Computed values

NbNiSi (space group Imma) by HSE06 hybrid DFT → Debye temperature ΘD from the average sound velocity 606.0 K
Ga2SnTe4 (space group C2/m) by DFT (PBEsol) → Debye temperature ΘD from the average sound velocity 141.7 K
V6RuMo (space group Amm2) by DFT (PBEsol) → Debye temperature ΘD from the average sound velocity 405.8 K
K2CsOBr (space group P4/mmm) by r2SCAN meta-GGA → Debye temperature ΘD from the average sound velocity 198.4 K
CaAg2Se2 (space group P-3m1) by DFT-LDA → Debye temperature ΘD from the average sound velocity 242.7 K
Ti2TaMoC4 (space group P2/m) by DFT (PBEsol) → Debye temperature ΘD from the average sound velocity 761.7 K
titanium aluminide (space group P6_3/mmc) by r2SCAN meta-GGA → Debye temperature ΘD from the average sound velocity 486.4 K
Ba2SH2 (space group P-3m1) by DFT (PBEsol) → Debye temperature ΘD from the average sound velocity 251.2 K
Sr2Ag2Al (space group Immm) by HSE06 hybrid DFT → Debye temperature ΘD from the average sound velocity 198.9 K
ScBiS3 (space group P2_1/m) by DFT (PBEsol) → Debye temperature ΘD from the average sound velocity 219.8 K
TaRh2Ru (space group P4/mmm) by DFT (PBEsol) → Debye temperature ΘD from the average sound velocity 464.8 K
Be2ZnHgS4 (space group P-42m) by DFT (PBEsol) → Debye temperature ΘD from the average sound velocity 350.6 K
Pd5Al (space group C2/m) by DFT (PBEsol) → Debye temperature ΘD from the average sound velocity 310.9 K
Pd2InAl (space group P4/mmm) by DFT (PBEsol) → Debye temperature ΘD from the average sound velocity 295.9 K
MgSc2In (space group P4/mmm) by DFT (PBEsol) → Debye temperature ΘD from the average sound velocity 351.8 K
GeHfO3 (space group R3m) by DFT (PBEsol) → Debye temperature ΘD from the average sound velocity 362.7 K
KRbLaYS4 (space group P2/m) by MACE-MPA-0 (machine-learned potential) → Debye temperature ΘD from the average sound velocity 279.4 K
LiCaN (space group P4_2/mmc) by DFT (PBEsol) → Debye temperature ΘD from the average sound velocity 566.3 K
LaPdNiZn (space group R3m) by HSE06 hybrid DFT → Debye temperature ΘD from the average sound velocity 240.0 K
Li2Ba2SbBi (space group P-6m2) by DFT (PBEsol) → Debye temperature ΘD from the average sound velocity 218.9 K
Ba2CrSbO6 (space group Fm-3m) by DFT (PBEsol) → Debye temperature ΘD from the average sound velocity 541.8 K
Nb3W (space group Fm-3m) by SOGGA → Debye temperature ΘD from the average sound velocity 284.2 K
SnSi5 (space group C2/m) by GFN1-xTB (tight binding) → Debye temperature ΘD from the average sound velocity 405.7 K
Cd2Mg5O7 (space group R3m) by DFT (PBEsol) → Debye temperature ΘD from the average sound velocity 404.9 K
LaYO2H2 (space group P-4m2), 1 + 1 superlattice by DFT-LDA → Debye temperature ΘD from the average sound velocity 494.8 K
SnGe2C (space group R3m) by HSE06 hybrid DFT → Debye temperature ΘD from the average sound velocity 411.5 K
Sr2PdSe (space group R-3m) by DFT (PBEsol) → Debye temperature ΘD from the average sound velocity 223.4 K
KRbMg2As2 (space group P4mm) by DFT (PBEsol) → Debye temperature ΘD from the average sound velocity 255.7 K
barium tetrafluorostannate (space group P4/mmm) by DFT (PBEsol) → Debye temperature ΘD from the average sound velocity 270.4 K
RbAgTe (space group P-6m2) by DFT (PBEsol) → Debye temperature ΘD from the average sound velocity 171.8 K
NbW2RuC4 (space group Cmm2) by DFT (PBEsol) → Debye temperature ΘD from the average sound velocity 682.1 K
Na2HfSeO6 (space group R-3) by HISS+SOC → Debye temperature ΘD from the average sound velocity 590.6 K